Formula; System; Theory; Remark; Common logarithm of that cell's permeation coefficient in mol/(m s Pa) for a dilute gas at 25 °C
glassy GeSe2; one CO2 molecule, in the limiting constriction of one cell, whose centre lies 2.42 Å from the nearest atom of the undistorted network, shortest contact 2.83 Å for O···Se; transition-state theory on r2SCAN+rVV10; "not checked against measurements; a learned potential made the glass; may hold only below about 10^5 Pa; uncertain by an order of magnitude or more; a real film may be far more permeable"; -28.1